compound; space group; case; functional; remark; result
BaGa2O4; P6322; -; r2SCAN meta-GGA; -; volume 15.9 Å3/atom
Ca2InPt2; C2/c; (1 0 0)-oriented surface, 14.5 Å film; r2SCAN meta-GGA; -; "average nearest-neighbour interatomic distance 2.770 Å; separation of the film's two opposite outermost atomic planes 12.88 Å; shortest interatomic distance 2.618 Å"
AsIn5P3Sb; Cm; neutral O interstitial, 30-atom cell, from the pure elements; r2SCAN+D3(BJ); -; formation energy -1.47 eV
La2Au6Al; P-3m1; (11-20) surface, 9.4 Å film; DFT (PBEsol); -; surface energy σ 1.02 J/m2
CrMgO7P2; C2; -; revTPSS; -; largest atomic spin magnetic moment 3.695 Bohr magnetons
CsF6LaRb2; C2/m; (0 1 0)-oriented surface, 10.5 Å film; HSEsol; -; electron affinity χ 1.66 eV
Ti2MnPt2CuAl2; P-4m2; neutral Cu vacancy, 32-atom cell; r2SCAN meta-GGA; -; "mean radial displacement of the defect's first coordination shell (positive outward) -0.036 Å; largest displacement magnitude among host-lattice atoms 0.055 Å"
AgIn3Sb2Te2; P-4m2; -; r2SCAN meta-GGA; -; "lattice constant a 4.609 Å; cell length c 13.06 Å"
CrMg3Pt12; P4/mmm; substitutional Ca impurity at the Mg site (site 1 of 2), 1 in 6; r2SCAN meta-GGA; -; "electronic density of states near the Fermi level (within about 0.4 eV) 0.814 states/eV per atom; spin polarization ratio near the Fermi energy 13.29 %; total magnetic moment per cell 5.036 Bohr magnetons; largest atomic spin magnetic moment 3.150 Bohr magnetons"
Br2ClCr; C2/m; ultrathin sheet, 1 layer; rev-vdW-DF2; -; ionisation energy 6.46 eV
CdMgSeTe; Cc; -; r2SCAN+D3(BJ)-ATM; -; formation enthalpy -0.94 eV/atom
tetragonal zircon BiO4V; I41/amd; (1 0 0)-oriented surface, 11.0 Å film; HSE06 hybrid DFT; -; calculated direct gap Eg,dir 3.855 eV
Ba3Ti2SnO9; P-3m1; neutral Ba vacancy (site 2 of 2), 30-atom cell; r2SCAN meta-GGA; -; "total magnetic moment per cell 1.999 Bohr magnetons; largest atomic spin magnetic moment 0.486 Bohr magnetons"
AuPd2Pt; R-3m; (11-20)-oriented surface, 11.1 Å film; MS-PBEl; doubtful: it includes the strain energy of another functional's geometry; surface energy σ 1.63 J/m2
CoHfSi; Pnma; (0 0 1)-oriented surface, 14.0 Å film; DFT (PBEsol); -; workfunction 3.73 eV
MoTe8Ti2Zr; -; neutral Te-site vacancy (next to 2 Ti and 1 Zr) in a sheet, 24-atom cell; r2SCAN meta-GGA; not the ground state; "out-of-plane distance between the outermost atoms 3.627 Å; mean radial displacement of the defect's first coordination shell (positive outward) 0.374 Å; largest displacement magnitude among host-lattice atoms 0.407 Å"
Ga3AlSb4; C2221; In substituting for Al, 1 in 4; DFT (PBEsol); -; substitutional energy 0.16 eV
C2K2MgO6; R-3m; substitutional Na impurity at the Mg site, 1 in 4; optB86b-vdW; doubtful: the moment doesn't fit the electron count, so bands are partly filled on this k-mesh; "total magnetic moment per cell 0.699 Bohr magnetons; largest atomic spin magnetic moment 0.030 Bohr magnetons"
CsGaBiH; P3m1; neutral Cs vacancy, 36-atom cell, from the pure elements; DFT (PBEsol); doubtful; formation energy 2.09 eV
Mg2MnCl6; -; neutral Mn-on-Mg antisite in a sheet, 27-atom cell; HSE06 hybrid DFT; -; "calculated largest spacing between adjacent energy levels near the Fermi level 5.027 eV; calculated HOMO-LUMO energy gap ΔEHL 5.027 eV; total magnetic moment per cell 20 Bohr magnetons; largest atomic spin magnetic moment 4.621 Bohr magnetons"
Be3O4Zn; I-42m; (1 0 0)-oriented surface, 10.0 Å film; HSE06 hybrid DFT; -; surface energy σ 3.13 J/m2
HfNb2IrO8; Cmmm; -; DFT (PBEsol); without LO-TO splitting; maximum zone-center phonon frequency (no LO-TO splitting) 754 cm^-1
Cu5Sb; C2/m; (010) surface, 3.7 Å film; DFT-LDA; doubtful; electronic density of states near the Fermi level (within about 0.2 eV) 0.325 states/eV per atom
GeSi7Ti6Zr2; Cm; neutral Si-site vacancy (site 4 of 5), 32-atom cell; r2SCAN meta-GGA; -; "mean radial displacement of the defect's first coordination shell (positive outward) -0.018 Å; largest displacement magnitude among host-lattice atoms 0.106 Å"